DFT results

At the HSE06 level, Mg4Bi2AsPO12 in Amm2 (remark: doubtful: it includes the strain energy of another functional's geometry) shows an energy of mixing from Mg2BiPO6 and Mg2BiAsO6 in the Cmcm structure of 3.420 meV/atom.